Calculated properties

- InGaSb2 [P3m1], +1% uniaxial strain along [1-100]: DFT-PBE energy relative to the unstrained cell 0.593 meV/atom, uniaxial stress, positive in tension 0.605 GPa
- cubic LaAlO3 [Pm-3m], +2% biaxial strain in the (001) plane: revPBE+D3(BJ) energy relative to the unstrained cell 9.770 meV/atom, mean in-plane stress, positive in tension 6.984 GPa
- ordered W$_{0.5}$Mo$_{0.5}$Se$_2$ [P$\bar{6}$m2, hexagonal], +4.5% biaxial strain in (0001), no Poisson relaxation: PET-OMat-S+D3(BJ) (machine-learned potential) energy relative to the unstrained cell 52.55 meV/atom, mean in-plane stress, positive in tension 8.662 GPa
- tin dioxide [C2, monoclinic], under biaxial strain of +1% in the (001) plane: DFT-PBEsol energy relative to the unstrained cell 0.304 meV/atom, mean in-plane stress, positive in tension 0.296 GPa
- ordered CdSe$_{0.5}$Te$_{0.5}$ [R3m, rhombohedral], +3% biaxial strain in (0001), no Poisson relaxation: DFT-PBEsol energy relative to the unstrained cell 16.03 meV/atom, mean in-plane stress, positive in tension 2.761 GPa
- wurtzite zinc sulfide, under biaxial strain of -2.4% in the (0001) plane: Stillinger-Weber (force field) energy relative to the unstrained cell 10.12 meV/atom, mean in-plane stress, positive in tension -4.060 GPa
- B3 beryllium selenide, uniaxial strain ε = -2% along [110]: PET-OMAD-S (machine-learned potential) energy relative to the unstrained cell 3.004 meV/atom, uniaxial stress, positive in tension -2.832 GPa
- zinc-blende SiGe [F-43m], +1% biaxial strain in the (001) plane: MACE-MPA-0 (machine-learned potential) energy relative to the unstrained cell 1.581 meV/atom, mean in-plane stress, positive in tension 1.160 GPa